First-principles data

Q: What does G0W0@ωB97X-D3(BJ)//ωB97X-D3(BJ) give for gaseous Ge(NCO)4 (name: tetrakis(isocyanato)germane) (remark: not checked against measurements)?
A: The vertical ionization energy from occupied level 9 (counted from the HOMO, degenerate levels as one) is 22.7 eV, the vertical ionization energy from occupied level 10 (counted from the HOMO, degenerate levels as one) is 29.6 eV, the vertical ionization energy from occupied level 11 (counted from the HOMO, degenerate levels as one) is 30.1 eV and the vertical ionization energy from occupied level 12 (counted from the HOMO, degenerate levels as one) is 34.8 eV.

Task: estimate the G0W0@ωB97X-D3(BJ)//ωB97X-D3(BJ) result for gaseous CH2ClCH2Cl (name: 1,2-dichloroethane) (remark: not checked against measurements).
Answer: vertical ionization energy from occupied level 9 (counted from the HOMO, degenerate levels as one) 21.0 eV, vertical ionization energy from occupied level 10 (counted from the HOMO, degenerate levels as one) 23.2 eV, vertical ionization energy from occupied level 11 (counted from the HOMO, degenerate levels as one) 25.8 eV and vertical ionization energy from occupied level 12 (counted from the HOMO, degenerate levels as one) 27.7 eV

Task: estimate the G0W0@ωB97X-D3(BJ)//ωB97X-D3(BJ) result for gaseous C2F4 (name: tetrafluoroethylene) (remark: not checked against measurements).
Answer: vertical ionization energy from occupied level 9 (counted from the HOMO, degenerate levels as one) 21.1 eV, vertical ionization energy from occupied level 10 (counted from the HOMO, degenerate levels as one) 22.6 eV, vertical ionization energy from occupied level 11 (counted from the HOMO, degenerate levels as one) 26.5 eV, vertical ionization energy from occupied level 12 (counted from the HOMO, degenerate levels as one) 39.1 eV and vertical ionization energy from occupied level 13 (counted from the HOMO, degenerate levels as one) 40.7 eV

Task: estimate the G0W0@ωB97X-D3(BJ)//ωB97X-D3(BJ) result for gaseous tBuCl (name: tert-butyl chloride) (remark: not checked against measurements).
Answer: vertical ionization energy from occupied level 9 (counted from the HOMO, degenerate levels as one) 22.8 eV, vertical ionization energy from occupied level 10 (counted from the HOMO, degenerate levels as one) 23.9 eV and vertical ionization energy from occupied level 11 (counted from the HOMO, degenerate levels as one) 26.9 eV